Simulation summary

[HSE06] K2CuP (Cmcm): calculated electronic band gap = 1.88 eV